crystal, space group, system, theory, remark, result
a stack of nitrided SiO2 on the polar faces of 4H-SiC, -, "interface 2, the C face, (000-1), of 4H-SiC against nitrided SiO2", HISS, one small model of the interface; the same calculation in HSE06 missed its lab check, valence band offset (VBM of 4H-SiC less that of amorphous SiO2) 2.62 eV; conduction band offset (CBM of amorphous SiO2 less that of 4H-SiC) 2.25 eV
an extra Mg atom in phosphosilicate glass with one P to eight Si, -, "charge 0, mean over cells' lowest sites", r2SCAN, the glass is a bond-switching model, Bader charge on the Mg atom 1.78 e; total magnetic moment 0 μB
Si, Fd-3m, "in compression along [100], other stresses relaxed", r2SCAN, -, shortest interatomic distance d(Si–Si) at the highest stress for pairs that were neighbours before straining 2.34 Å; largest separation of initially neighboring silicon atoms at the highest stress reached 2.34 Å
an 8-layer stack of MoS2 in AbA BcB CaC AbA BcB CaC AbA BcB stacking, -, "sites lettered from the bottom, anions in capitals", rev-vdW-DF2 with spin-orbit coupling, not checked against measurements, "difference in mean electrostatic potential at the atomic sites (layer 2 minus layer 1, counted from the bottom) -53.1 mV; difference in mean electrostatic potential at the atomic sites (layer 3 minus layer 2, counted from the bottom) -63.2 mV; difference in mean electrostatic potential at the atomic sites (layer 4 minus layer 3, counted from the bottom) -63.2 mV; difference in mean electrostatic potential at the atomic sites (layer 5 minus layer 4, counted from the bottom) -63.3 mV; difference in mean electrostatic potential at the atomic sites (layer 6 minus layer 5, counted from the bottom) -63.2 mV; difference in mean electrostatic potential at the atomic sites (layer 7 minus layer 6, counted from the bottom) -63.4 mV"
a free-standing (101) film of 16 cation layers cut from polar orthorhombic (Pca21) ZrO2, -, "polar axis c, bare, faces named by its polarization as cut", r2SCAN+rVV10, "not checked against measurements; the film left that phase as it relaxed, and what it became depends on the search", "effective co-ordination number of cation layer 1, counting inwards from the face with positive bound polarisation charge 5.2; effective co-ordination number of cation layer 2, counting inwards from the face with positive bound polarisation charge 5.8; effective co-ordination number of cation layer 3, counting inwards from the face with positive bound polarisation charge 6.5; effective co-ordination number of cation layer 4, counting inwards from the face with positive bound polarisation charge 6.3; effective co-ordination number of cation layer 5, counting inwards from the face with positive bound polarisation charge 6.6; effective co-ordination number of cation layer 6, counting inwards from the face with positive bound polarisation charge 6.5"
monoclinic HfZrO₄, Pc, "native O interstitial, ferroelectric orthorhombic phase with alternating (001) planes of Hf and Zr, q = 0, at the O site neighboring 2 Zr at 2.04–2.16 Å and 1 Hf at 2.13 Å", r2SCAN, -, q_Bader(Hf) for one atom 3.5 Å from the defect center 2.66 e; q_Bader(O) for one atom 4.0 Å from the defect center -1.34 e; q_Bader(O) for one atom 4.3 Å from the defect center -1.34 e; q_Bader(Zr) for one atom 4.5 Å from the defect center 2.67 e; q_Bader(O) for one atom 4.9 Å from the defect center -1.33 e
"180° polarization domain wall on the (100) plane of orthorhombic Hf₀.₅Zr₀.₅O₂ (space group No. 29, Pca2_1)", -, "with the tetragonal pattern reversed and the polar layers in register, cations ordered in planes that alternate along c", PBEsol, not checked against measurements, "domain wall formation energy (DWE) 260.3 mJ/m²; E_m of the whole wall for one step, with O retained in its cation tetrahedron 864.1 mJ/m²; polarization discontinuity across the wall, O retained in its cation tetrahedron 108.8 μC/cm²"
AlCl3I adsorbed on Al-terminated Al3Ti(110), -, -, optB88-vdW//rev-vdW-DF2, "the same calculation in rev-vdW-DF2 missed its lab check; some starts fell apart, so it may be short-lived", "E_form using solid Al and HCl, HI and H₂ gases as references -6.24 eV"